SrPdP6 (C2/m) by PET-OMat-S (machine-learned potential) -> formation energy -0.4 eV/atom